1. orthorhombic UIrGe$_2$ (Immm, orthorhombic): DFT (r2SCAN) N(E$_F$) with SOC 0.63 per eV per atom
2. Ta3V8Pt (R3m): DFT (r2SCAN) N(E$_F$) with SOC 0.87 per eV per atom, cohesive energy with SOC 5.58 eV/atom